When RbI7 [P21/c] is calculated with HSE, the computed minimum direct energy gap is 1.53 eV.